Computed values

DFT-PBE predicts that In3As2Sb (P3m1) has a calculated gap between the highest occupied and lowest unoccupied levels of 0.000 eV. optB88-vdW predicts that an ultrathin sheet of Pd2TeSe3 (P2_1) (1L) (remark: doubtful) has a conduction band minimum below the vacuum level of 4.03 eV.